Computed values

| compound | system | theory | remark | change in adsorption energy from the clean surface (positive if weaker) [eV] |
|---|---|---|---|---|
| AlH<sub>3</sub>(N(CH<sub>3</sub>)<sub>3</sub>) adsorbate on Mo(110) predosed with 5.3 I per square nanometre | surface cell area 1.12 nm² | r2SCAN+rVV10//rev-vdW-DF2 | the same calculation in rev-vdW-DF2 missed its lab check on clean surfaces; it may split as it lands; an adsorbed state may be short-lived | 1.20 |
| Ru(Me-amd)(CO) adsorbed on Ru(10-15) precovered with 11.8 O per nm² | 1.35 nm² cell, Me-amd: N,N'-dimethylacetamidinate | RPBE//rev-vdW-DF2 | the same calculation in rev-vdW-DF2 missed its lab check on clean surfaces; the search may have missed a lower arrangement of the layer; it binds differently on the clean surface | 2.15 |